First-principles data

- AlGa3As4 (Pm-3m), neutral As-on-Al antisite, 32-atom cell: DFT-PBE density of states within about 0.4 eV of the Fermi level 0.489 states/eV per atom
- CsTlClBr (P4mm), (110) surface, 6.9 Å film: DFT-PBEsol calculated band gap 3.59 eV
- YScAl2O6 (R3): SevenNet-l3i5 (machine-learned potential) volume 10.9 Å³/atom
- (100)-oriented beta-tin-type indium(III) antimonide surface (I4̄m2, #119), 8.7 Å thick: DFT-PBEsol surface energy 0.45 J/m2
- Fe2CoCu (Pmmm): SevenNet-0 (machine-learned potential) (remark: doubtful: it relaxed to a cell whose proportions differ from the given one's by over 8%) lowest optical phonon at the zone centre (negative if imaginary) 84.32 cm⁻¹
- InScS₃ (P6₃/mmc, #194), neutral V_Sc, 30-atom supercell: DFT-PBE mean outward shift of the defect site's first shell of neighbours -0.074 Å, largest shift of a host atom 0.130 Å
- barium iodide (P31m, #157), neutral V_Ba (site 1 of 2), 27-atom supercell: DFT-PBEsol net spin moment of the cell 2 μB, largest spin moment on one atom 0.204 μB
- RbGaF₄, (100)-oriented film, thickness t ≈ 7 Å (ordered-cell indices), H substitution at the outermost F sites: DFT-PBE ionization energy 7.25 eV
- Hf2ZrC2N (C2/m): DFT-PBEsol formation energy -1.38 eV/atom
- AlB2-type niobium diboride (P6/mmm, #191), neutral Bᵢ, 24-site supercell, μ_Nb at the Nb-rich limit: DFT-PBEsol formation energy 7.33 eV
- (101)-oriented bismuth oxyselenide surface (I4/mmm, #139), 11.1 Å thick: r2SCAN+D4 ionization energy 4.74 eV; vs measured: Bi2O2Se (I4/mmm): ionisation energy 5.1 eV (n-type, valence band level)
- (110)-oriented rocksalt lead(II) telluride surface (Fm3̄m, #225), 11.5 Å thick: DFT-HSE06 calculated smallest direct gap 0.668 eV; vs measured: bulk PbTe (rocksalt, Fm-3m): smallest direct gap 0.32 eV (300 K)
- CuRh₂N₂Cl₂ (R3m, #160), neutral Cu_Rh (site 2 of 2), 28 atoms per supercell, pure elements as reference: DFT-PBEsol formation energy 0.75 eV
- Ba₄HfSnPb₂O₁₂ (I4/mmm, #139): DFT-PBEsol volume 14.9 Å³/atom
- rock-salt ZrC (Fm-3m): DFT-PBE lattice constant a 4.709 Å, density 6.565 g/cm³, mean distance to the nearest neighbour 2.355 Å, shortest distance between two atoms 2.355 Å; vs measured: a = 4.69 Å (face-centred cubic), density 6.63 g/cm³ (298 K)
- In, (001) film, about 11 Å thick: DFT-PBE density of states within about 0.2 eV of the Fermi level 0.549 states/eV per atom